{"formula": "body-centered cubic Sn", "xc": "r2SCAN", "electronic density of states near the Fermi level (within about 0.2 eV) [states/eV per atom]": 0.555, "mean Fermi speed [10⁵ m/s]": 15.44, "ΔE vs. the cubic diamond phase [meV/atom]": 248.1}
{"formula": "TiCuAl2", "sg": "P3m1, trigonal", "xc": "PBEsol", "electronic density of states near the Fermi level (within about 0.2 eV) [states/eV per atom]": 0.736, "direction-averaged Drude plasma frequency [eV]": 3.831, "Drude plasma frequency for light polarized in the basal plane [eV]": 4.149, "ω_p ∥ c [eV]": 3.099, "direction-averaged ρλ [10⁻¹⁶ Ω m²]": 12.15, "resistivity–mean free path product in the basal plane [10⁻¹⁶ Ω m²]": 10.61}